With r²SCAN with semicore states, we obtain for an O atom (bonded to 3 In and 1 Ga at 1.84 to 2.32 Å) (the lower in coupling of 2 such) in amorphous oxide with a metal composition of In:Ga:Zn = 10:1:1 (melt-quench model no. 1, without defects) (remark: such values missed their lab check; a learned potential made the glass) a ¹⁷O quadrupolar coupling constant C_Q of -2.65 MHz. With HSE06 on r²SCAN geometries, we obtain for an O atom (bonded to 3 In at 2.04 to 2.14 Å) in amorphous oxide with a metal composition of In:Ga:Zn = 5:1:3 (melt-quench model no. 4, without defects) (remark: such values missed their lab check; a learned potential made the glass; the sign means little, as η is near 1) a ¹⁷O quadrupolar coupling constant C_Q of 4.46 MHz. Calculations on an O atom (bonded to 1 In, 1 Ga and 2 Zn; 2.58 Å from the defect) at an O vacancy holding two H (charge 0; as two H on metals; the missing O was bonded to 1 Ga and 3 Zn; nearest metals Ga at 1.8 Å, Zn at 2.0 Å, Zn at 2.2 Å, Zn at 2.2 Å and Ga at 3.0 Å) in amorphous In-Ga-Zn oxide (In:Ga:Zn = 1:3:2) with r2SCAN (remark: such values missed their lab check; a learned potential made the glass; the sign means little, as η is near 1) yield a ¹⁷O quadrupolar coupling constant C_Q of 3.26 MHz and an asymmetry η_Q of the quadrupole coupling tensor of 0.97. With LAK on r²SCAN geometries, we obtain for an O atom (bonded to 2 Ga and 1 Zn at 1.83 to 1.97 Å) in reduced-density amorphous InGaZnO₄ (ρ = 5.53 g cm⁻³) (melt-quench model no. 2, without defects) (remark: such values missed their lab check; a learned potential made the glass) a ¹⁷O quadrupolar coupling constant C_Q of 5.24 MHz. With HSE06 on r²SCAN geometries, we obtain for an O atom (bonded to 1 Ga and 3 Zn; 2.73 Å from the defect) at an O vacancy holding one H (charge -1; as H on metal; the missing O was bonded to 1 In, 2 Ga and 1 Zn; nearest metals Ga at 1.7 Å, Ga at 1.7 Å, Zn at 1.9 Å, In at 2.6 Å and Ga at 3.2 Å) in amorphous oxide with a metal composition of In:Ga:Zn = 1:3:6 (remark: such values missed their lab check; a learned potential made the glass; metals trap two of the electrons, and in HSE06 such forms are almost never as stable as charge +1) a ¹⁷O quadrupolar coupling constant C_Q of -3.03 MHz. With r2SCAN, we obtain for an O atom (bonded to 2 In and 2 Zn at 2.02 to 2.20 Å) in amorphous oxide with a metal composition of In:Ga:Zn = 5:1:6 (melt-quench model no. 4, without defects) (remark: such values missed their lab check; a learned potential made the glass) a ¹⁷O quadrupolar coupling constant C_Q of -3.41 MHz and an asymmetry η_Q of the quadrupole coupling tensor of 0.45. With HSE06 on r²SCAN geometries, we obtain for an O atom (bonded to 4 In; 3.36 Å from the defect) at an O vacancy (charge +2; the missing O was bonded to 3 In; nearest metals In at 2.5 Å, In at 2.9 Å, In at 3.2 Å, In at 3.6 Å and In at 3.8 Å) in amorphous In2O3 (remark: such values missed their lab check; a learned potential made the glass; includes a lasting rearrangement of the glass) a ¹⁷O quadrupolar coupling constant C_Q of -2.82 MHz. With r2SCAN, we obtain for an O atom (bonded to 3 In; 3.48 Å from the defect) at interstitial H (charge +1; as a hydroxyl; nearest metals Zn at 2.5 Å, Ga at 2.5 Å, In at 2.6 Å, In at 2.8 Å and In at 2.9 Å) in amorphous oxide with a metal composition of In:Ga:Zn = 3:1:2 (remark: such values missed their lab check; a learned potential made the glass) a ¹⁷O quadrupolar coupling constant C_Q of 3.77 MHz and an asymmetry η_Q of the quadrupole coupling tensor of 0.49.